the gas-phase dissociative electron attachment e⁻ + MoMeF3 → MoF3 + CH3⁻
functional: ωB97M-V//ωB97X-D3(BJ)
remark: not checked against measurements
0 K thermochemical threshold energy: 2.20 eV

ZB InAs, substitutional aluminum impurity at the indium site, charge-neutral
functional: HSE
onsite force constant Φii of the aluminum atom along any direction: 8.6 eV/Å²

hydrogenated amorphous silicon nitride (a-SiN:H, 20 at.% H, Si44N62H26 supercell), reaction Si-H + H2 → Si-H + H2 of one molecule with one Si-H bond, H bound to 1 Si is displaced from Si with 1 H and 3 N ligands, at a single representative 1.47 Å bond
functional: r2SCAN on r2SCAN+rVV10 geometries
remark: not checked against measurements; the glass is a bond-switching model
E(pre-reaction complex) − E(empty glass) − E(free molecule): 0.07 eV

amorphous mixed oxide of indium, gallium and zinc in the atomic proportions 3:1:2, O atom (bonded to 3 In and 1 Ga at 1.88 to 2.28 Å), defect-free quenched configuration #1
functional: LAK on r2SCAN geometries
remark: such values missed their lab check; a learned potential made the glass
NQCC C_Q for ¹⁷O: -2.85 MHz

Ti2AlC [No. 194], cobalt interstitial migration
functional: HSE06 on r2SCAN geometries
remark: a hybrid on so coarse a k-mesh is unreliable in a metal
transition-state cobalt magnetic moment: 1.76 μ_B

the Al vacancy on Al/Ta-terminated D022 Al3Ta(112), ideal cut
functional: r2SCAN + transition-state theory with r2SCAN vibrations
remark: this method missed its lab check on pure metals' adatoms; its lowest form is Ta vacancy plus Ta on Al's site
decimal logarithm of the defect diffusivity in cm²/s for surface migration across [11-1] at 300 °C: -17.6
base-10 logarithm of the surface mass-transport coefficient δD in cm³ s⁻¹ across [11-1] at 100 °C, stoichiometric material: -50.3
base-10 logarithm of the surface mass-transport coefficient δD in cm³ s⁻¹ across [11-1] at 300 °C, stoichiometric material: -35.8
base-10 logarithm of the surface mass-transport coefficient δD in cm³ s⁻¹ across [11-1] at 400 °C, stoichiometric material: -31.8

a-GaZnO (Ga:Zn = 5:1), O atom (bonded to 3 Ga; 3.01 Å from the defect) at an O vacancy (charge 0; the missing O was bonded to 3 Ga; nearest metals Ga at 1.5 Å, Ga at 1.9 Å, Ga at 2.5 Å, Ga at 3.1 Å and Ga at 3.5 Å)
functional: r²SCAN
remark: such values missed their lab check; a learned potential made the glass
NQCC C_Q for ¹⁷O: 5.76 MHz
EFG asymmetry parameter η: 0.38

Mo(110) + (2×1)-O(3-fold hollow) at θ = 1/2, butanethiol adsorbed, supercell area of 1.12 nm²
functional: r2SCAN+rVV10
shortest adsorbate–surface S–Mo distance (S of the adsorbate, Mo of the surface): 2.59 Å
Bader charge of the adsorbate: 0.12 e

formation of the GeBr2⁺/H⁻ ion pair in electron collisions with free GeHBr2 molecules
functional: r2SCAN-D4//ωB97X-D3(BJ)
remark: not checked against measurements
0 K thermochemical threshold energy: 10.28 eV

reaction Ni(Cp)* → Ni* + (Cp)* on Ni/Si-terminated NiSi(111)
functional: optB88-vdW//rev-vdW-DF2
remark: the same calculation in rev-vdW-DF2 missed its lab check
energy barrier for the surface reaction from the adsorbed initial state: 1.04 eV

P + Zr system (two neutral atoms in free space), lowest-energy electronic state found
functional: scalar-relativistic r2SCAN
energy gap between the two lowest electronic configurations found at 0.2 Å: 0.66 eV
energy gap between the two lowest electronic configurations found at 0.25 Å: 0.68 eV
energy gap between the two lowest electronic configurations found at 0.3 Å: 0.69 eV
energy gap between the two lowest electronic configurations found at 0.35 Å: 0.79 eV
energy gap between the two lowest electronic configurations found at 0.4 Å: 0.96 eV
energy gap between the two lowest electronic configurations found at 0.8 Å: 0.23 eV

SiH2(NMe2)2 adsorbed on α-cristobalite SiO2(101) with 2.4 OSiMe3 and 2.4 OH per nm², non-dissociative adsorption, θ = 0.61 nm⁻²
functional: r2SCAN+rVV10
remark: not checked against measurements; distant slab atoms move, so it may depend on the cell's size; one of several forms of this termination
adsorption energy (negative if bound): -0.70 eV

AlN(0001) with a mixed termination of 75% Al–NH2 and 25% Al–NH3, after F replaces 1.0 × 10¹⁴ NH2 per cm², reaction NH2(surface) + HF(g) → F(surface) + NH3(g), cell area 1.00 nm²
functional: rev-vdW-DF2//r2SCAN+rVV10
remark: not checked against measurements; the polar slab has an unscreened field
mean energy of reaction for building up this coverage from zero: -1.66 eV

A-La2O3, substitutional aluminum impurity at the lanthanum site, charge state 0
functional: r²SCAN
remark: such values missed their lab check, which had only other elements
average change in lanthanum 3d binding energy from its perfect-crystal value for 3 atoms 3.3 Å from the defect center (initial-state approximation): 0.02 eV
average change in lanthanum 3d binding energy from its perfect-crystal value for 6 atoms 3.9 Å from the defect center (initial-state approximation): 0.12 eV

CH3CH2CH2CH2* dissociation to CH3CH2CH2CH* + H* at the (111) surface of platinum
functional: rev-vdW-DF2
d(C–H) at the transition state for the bond being cleaved: 1.51 Å
rigid-slab imaginary frequency at the first-order saddle point, given as a positive number: 712 cm⁻¹
transition-state net Bader charge of the adsorbate: 0.10 e
ZPE difference between transition state and initial state: -0.12 eV

gaseous HfCpH3, name: (cyclopentadienyl)trihydridohafnium
functional: ωB97M-V without VV10//ωB97X-D3(BJ)
permanent electric dipole moment: 2.45 D

third transition state in the aqueous cleavage of the Si-N bond of SiF3-NH2 (a cluster model of silicon nitride) by acid hydrolysis with H3O⁺, 3 further explicit waters, etchant at 1 mol/L, associative path; at this point: H transfer
functional: ωB97M-V/SMD//B3LYP-D4
remark: a structure keeps a stray imaginary mode
Si(central)–N(leaving) Wiberg index: 0.48
IAO partial charge of the central Si: 2.04 e
leaving-nitrogen IAO charge: -0.77 e

a 3-atom Al cluster on W(110), lowest heaped or upright form
functional: r2SCAN+rVV10
d_min(Al-Al) in the cluster: 2.54 Å
shortest distance to a surface W atom: 2.57 Å
ms of the cluster (Hirshfeld, net): 0.0 μ_B
cluster–support adhesion energy, E_adh (gas-phase cluster fixed in the adsorbed geometry as reference, positive for binding): 7.54 eV

H interstitial defect in amorphous InGaZnO4, realization no. 4 of the 168-atom cell
functional: DD-PBE0
remark: a learned potential made the glass; the activation energy is too high, to judge by measurements; the highest saddle's energy is only estimated
long-range Em from the lowest-energy site in the +1 charge state: 1.53 eV

NH3-assisted hydrolysis of the Si–N bond in the silicon nitride cluster model Si(NH2)3-NHSiH3 in aqueous solution, plus 3 explicit H2O, etchant conc. 1 M, proceeding associatively
functional: ωB97M-V/C-PCM//B3LYP-D4
remark: this method missed its lab check; ωB97M-V's Si-N barriers are far below those from measured etch rates
Gibbs free energy barrier at 25 °C (largest rise from the reactants or any preceding minimum): 88.0 kJ mol⁻¹
log10 of the per-bond transition state theory rate in s⁻¹ at 25 °C in 1 M etchant: -2.6

GaN (space group P63mc) with 2.08% Zn occupancy of the Ga sites (9.2×10²⁰ Zn atoms per cm³), non-SOC calculation, ordered array of neutral impurities, host at its undoped r2SCAN lattice constants
functional: r²SCAN
remark: not checked against measurements
v_doped/v_undoped (band velocity at the Fermi surface, supercell folding corrected): 0.89
spectral weight of the unfolded band at the Fermi surface: 76 %
projection of the band onto Zn atoms at the Fermi surface: 5.8 %
band weight on replaced host atom (undoped, at FS): 0.5 %

the reaction CH3CH2OH* → CH3CH2O* + H* on Cu(111)
functional: r2SCAN+rVV10//rev-vdW-DF2
remark: the same calculation in rev-vdW-DF2 missed its lab check
energy barrier for the surface reaction from the adsorbed initial state: 1.07 eV
transition-state energy referenced to the vapor-phase reactant: 0.40 eV

4H-SiC, substitutional chlorine impurity at the carbon site, at a hexagonal (h) C lattice site, total spin moment 0 μB in the +1 charge state and 1 μB in the 0 charge state
functional: DD-r2SCAN
remark: the spin is unsure; a lower electronic state was found; such values missed their lab check
photoluminescence linewidth at 0 K for recombination of a valence-band hole with the defect in charge state 0: 0.47 eV

crystalline Mn2(CO)10, molecular crystal, SG C2/c, 2 f.u./primitive cell
functional: PBE0-D4//rev-vdW-DF2
remark: the same calculation in rev-vdW-DF2 missed its lab check on differences between like compounds; melting and decomposition are ignored; this method overstates metal-organics' vapor pressures, on average over tenfold
log10 of the -50 °C saturation vapor pressure in Pa: -3.0
log10 of the 0 °C saturation vapor pressure in Pa: 0.6
log10 of the 25 °C saturation vapor pressure in Pa: 2.0
log10 of the 50 °C saturation vapor pressure in Pa: 3.1
sublimation point at 1 Torr: 301 K

glassy Al2O3, reaction Al-O + HCl → Al-Cl + H-O of one molecule with one Al-O bond, bond selected as typical, Al–O distance 1.77 Å, first shell of 5 O for the attacked Al and 3 Al for the leaving O, Al–O–Al angles involving the bond 130°, 134°
functional: rev-vdW-DF2 on r2SCAN+rVV10 geometries
remark: the same calculation in r2SCAN+rVV10 missed its lab check on reaction energies; a learned potential made the glass; other bonds change too; the search is unsure in glasses with a metal; the molecule falls apart with no barrier; the attacked bond doesn't fully break; counted from a lower form of the glass
ΔE_rxn (vs. free molecule + empty glass, negative = favourable): 2.60 eV

a-InGaO (In:Ga = 1:1), O atom (bonded to 3 In and 1 Ga; to 2 In and 1 Ga without the defect; 3.04 Å from the defect) at an O vacancy holding one H (charge +1; as H on metal; the missing O was bonded to 4 In; nearest metals In at 2.2 Å, In at 2.3 Å, In at 2.4 Å, In at 2.5 Å and In at 3.7 Å)
functional: r²SCAN
remark: not checked against measurements; a learned potential made the glass; without the cell's charged background, about 0.2 eV higher per unit of positive charge; with the core hole its sign may differ
initial-state O 1s core-level binding energy shift relative to the O average in the defect-free film: 0.12 eV
O 1s BE shift (initial state only, same atom, defective minus pristine): 0.41 eV

K + Lu system (two neutral atoms in free space), lowest state found, referenced to the free atoms
functional: scalar-relativistic LDA
remark: not checked against measurements
interatomic potential energy U(r) at r = 1.3 Å: 41.35 eV
interatomic potential energy U(r) at r = 1.4 Å: 28.71 eV
interatomic potential energy U(r) at r = 1.5 Å: 20.00 eV
interatomic potential energy U(r) at r = 1.6 Å: 13.97 eV
interatomic potential energy U(r) at r = 1.8 Å: 6.897 eV
interatomic potential energy U(r) at r = 2 Å: 3.472 eV

β-Ga2O3, substitutional nickel impurity at the gallium site, charge -1, spin 1, on the Ga site with 6 O at a mean 2.00 Å, about Cs symmetry, nucleus: Ni with 6 O at 2.01 to 2.14 Å, part of the defect and with the most spin
functional: HSE
remark: transition-metal guests' couplings missed their lab check; much of the isotropic part may be the PAW potential's error; the orbital term is left out, and may be large
⁶¹Ni isotropic hyperfine coupling constant a_iso: 73.2 MHz

amorphous In-Ga-Zn oxide (In:Ga:Zn = 1:1:4), O atom (of a hydroxyl; neighbours Ga at 1.94 Å (which has 5 O), Zn at 2.03 Å (4 O); H at 0.968 Å; 0.97 Å from the defect) at interstitial H (charge +1; as a hydroxyl; nearest metals Ga at 2.5 Å, Zn at 2.5 Å, Zn at 2.6 Å, Zn at 2.7 Å and In at 2.8 Å)
functional: r2SCAN with a full core hole
remark: such values missed their lab check; a learned potential made the glass
O K-edge absorption onset shift relative to the same atom without the defect: 1.29 eV
defect-induced shift of the same atom's O K-edge absorption centroid: 0.76 eV

a-GaZnO (Ga:Zn = 1:2), O atom (bonded to 2 Ga and 2 Zn; 3.30 Å from the defect) at interstitial H (charge -1; as H on metal; nearest metals Zn at 1.6 Å, Zn at 1.7 Å, Zn at 2.9 Å, Ga at 3.0 Å and Zn at 3.2 Å)
functional: r²SCAN
remark: not checked against measurements; a learned potential made the glass; usually not the lowest form at this charge; without the cell's charged background, about 0.2 eV higher per unit of positive charge; with the core hole its sign may differ
initial-state O 1s core-level binding energy shift relative to the O average in the defect-free film: 0.42 eV
O 1s BE shift (initial state only, same atom, defective minus pristine): 0.11 eV

splitting of chemisorbed HF into fluorine and hydrogen adatoms on Ir(211) pre-covered by fluorine at 14.6 atoms/nm², A = 1.09 nm²
functional: RPBE//rev-vdW-DF2
remark: an adsorbed state may be short-lived; the layer has a lower arrangement that the search missed; the layer rearranges into a higher form than its reference, and a lower one may exist; only an estimate, as no saddle converged
energy barrier for the surface reaction from the adsorbed initial state: 2.10 eV

wurtzite GaN [No. 186], gallium–nitrogen divacancy, charge +1, spin 1/2, about C1 symmetry, nucleus: Ga with 4 N at 1.92 to 1.95 Å, 1.92 Å from the atom with the most spin
functional: PBEsol on HSE06 geometries
remark: the isotropic part lacks core polarization
isotropic hyperfine parameter a(⁶⁹Ga): -82.6 MHz
anisotropic part (A∥ − a_iso)/2 of the ⁶⁹Ga hyperfine interaction: 0.93 MHz